Computed values

According to optB88-vdW//rev-vdW-DF2, the reaction cyclo[C(CH2CH3)(SiH3)CHCHCHCH]* → cyclo[C(CH2CH3)(SiH2)CHCHCHCH]* + H* on Ni/Si-terminated NiSi(010) (axes b < a < c) (remark: the same calculation in rev-vdW-DF2 missed its lab check) has a barrier height from the adsorbed reactant to the transition state of 0.07 eV and an ETS − E(gas-phase reactant) of -2.43 eV. At the ωB97M-V//r2SCAN+rVV10 level, the reaction N-Hf(NEtMe)3* + NH3 + NH3 → N-Hf(NH2)(NEtMe)2* + HNEtMe + NH3 (co-reactant's ligand exchange; following N-H* + Hf(NEtMe)4 → N-Hf(NEtMe)3* + HNEtMe; the grafted Hf is bonded to one NH and one NH2 of the surface) on NH2/NH-terminated β-Si3N4(0001) (6.0 NH2 nm⁻², 6.0 NH nm⁻²) (1.50 nm² cell) (remark: not checked against measurements) shows a joint adsorption energy of the two molecules in the pre-reaction state, bound if negative of -0.83 eV, a reaction energy from separated reactants to separated products of 0.41 eV, a reaction energy from separated reactants to separated products, best site found of -0.10 eV, an energy change from separated reactants to products still adsorbed on the surface of -0.42 eV and a total desorption energy of the two gaseous products of 0.84 eV. According to HSE06, interstitial Ni inside the layer in free-standing monolayer 2H-MoTe2 (remark: not checked against measurements) has a binding energy of the free neutral atom to the sheet (positive if bound) of 2.45 eV. At the PBEsol + Boltzmann transport with electron-phonon scattering level, Rh shows an electron-phonon resistivity ρe-ph at T = 295 K of 4.10 micro-ohm cm and a phonon-limited electron mean free path at 295 K, calculated as ρλ divided by the phonon-limited resistivity of 7.84 nm. According to PBEsol on HSE06 geometries, the (N_O–N_O) defect complex in bixbyite In2O3 in Ia-3 (charge +3, spin 1/2, about C1 symmetry, nucleus: In with 5 O at 2.09 to 2.20 Å and 1 N at 2.45 Å, 3.25 Å from the atom with the most spin) (remark: the isotropic part lacks core polarization) has a Fermi contact hyperfine parameter a of ¹¹⁵In of 283 MHz and a ¹¹⁵In dipolar hyperfine coupling T (A∥ = A_iso + 2T) of 18.5 MHz. At the r2SCAN+rVV10//rev-vdW-DF2 level, chd adsorbed on Co(0001) (chd: 1,3-cyclohexadiene) (remark: the same calculation in rev-vdW-DF2 missed its lab check on binding energies) shows a harmonic free energy of adsorption at 10 Pa and 200 °C of -0.59 eV, a harmonic free energy of adsorption at 10 Pa and 300 °C of -0.32 eV and a harmonic free energy of adsorption at 10 Pa and 400 °C of -0.04 eV. At the ωB97M-V//ωB97X-D3(BJ) level, the gas-phase dissociative electron attachment e⁻ + SiH2(OH) → SiH(OH) + H⁻ (remark: not checked against measurements) shows an Eth (thermochemical, 0 K) of 1.46 eV. According to HSE06, the •Ga≡As3 defect near the Al2O3/In0.5Ga0.5As(110) interface (1.1 Å into the In0.5Ga0.5As from interface 1, the upper (110) face of In0.5Ga0.5As against Al2O3) (remark: one site in one model; one charge is only metastable; a charge may be bound only by the small cell; this method failed its lab check on Si and SiC; includes rebonding) has a mass-weighted structural difference between the equilibrium geometries in charge states +1 and -1 of 13.6 amu^½ Å. According to r2SCAN+rVV10, the reaction O-H* + Hf(NMe2)4 → O-Hf(NMe2)3* + HNMe2 (Hf(NMe2)4 = tetrakis(dimethylamido)hafnium) at a full inhibitor layer of trimethoxy(propyl)silane (bound by Si(nPr)(OMe)3 + H* → SiC5H13O2* + CH4O; 2.3 per nm²), less one molecule per cell, on hydroxylated m-ZrO2(-111) with 4.5 bridging OH/nm² (1.33 nm² cell) has a qB(reacting H, TS) from Bader charge analysis of 0.57 e, a qB(reacting Hf, TS) from Bader charge analysis of 2.53 e and a qB(reacting N, TS) from Bader charge analysis of -1.22 e. According to r2SCAN, a Zn atom (bonded to 4 O; 3.36 Å from the defect) at interstitial H (charge -1; as H on metal; nearest metals Zn at 1.7 Å, Ga at 1.7 Å, Zn at 2.7 Å, Ga at 3.2 Å and Ga at 3.2 Å) in InGaZnO4 in the amorphous phase (remark: such values missed their lab check; a learned potential made the glass; usually not the lowest form at this charge) has a ⁶⁷Zn C_Q of -23.6 MHz and a quadrupolar asymmetry parameter ηQ of 0.36. At the r2SCAN level, interstitial O in Al in Fm-3m (under 1 bar each of H2O and H2, if no compound forms) (remark: this method missed its lab check on heats of solution; beyond the dilute limit, so only a formal value) shows a base-10 logarithm of the solid solubility of oxygen at 100 °C in atoms per matrix atom of 15.0, a base-10 logarithm of the solid solubility of oxygen at 400 °C in atoms per matrix atom of 7.5 and a base-10 logarithm of the solid solubility of oxygen at 800 °C in atoms per matrix atom of 4.2. According to DD-r2SCAN, the Sr_Ga defect in GaN (net spin 1 μB at charge 0 and 0 μB at charge -1) (remark: from an extrapolated curve; such barriers missed their lab check, and real ones can be far lower) has a classical hole trapping barrier from configuration-coordinate potential energy curves, defect charge -1 before capture of 0.11 eV. According to RPBE//r2SCAN+rVV10, (3-aminopropyl)triethoxysilane adsorbed on bare TiN(100) (1.16 nm² cell) (remark: not checked against measurements; crowded by its periodic images) has a molecular adsorption energy, E(surface + molecule) − E(surface) − E(molecule) of 0.69 eV. At the r2SCAN+rVV10 on rescaled rev-vdW-DF2 geometries level, Ti substituting for one Ru atom at a depth of 2.1 Å in Al/Ru-terminated RuAl(110) (remark: the same calculation in rev-vdW-DF2 missed its lab check on pure metals; the slab may have a lower magnetic state) shows a substitution energy E_sub (Ti on the Ru site, elemental solid reference states) of -1.07 eV and an impurity segregation energy, E(this site) − E(same site type 4.2 Å deep) of -0.94 eV. According to RPBE//r2SCAN+rVV10, the etch step (*Si)3SiH + H2(g) → (*Si)2SiH2 + *SiH (H2 breaking the Si-Si back bond) on Si(111) with one H bonded to every outermost Si atom (1.15 nm² cell) (remark: r2SCAN+rVV10 missed its lab check on barriers) has a reaction barrier with respect to the adsorbed reactant of 2.90 eV, an energy of the TS referenced to the separated reactants of 2.90 eV and a reverse barrier of 1.79 eV. According to rev-vdW-DF2, SiF/Mo(110) (1.12 nm² cell) (remark: at best metastable in rev-vdW-DF2) has a Φ at 14.3 adsorbates per nm² of 6.60 eV and a mean Bader charge per adsorbate at 14.3 per nm² of -0.10 e.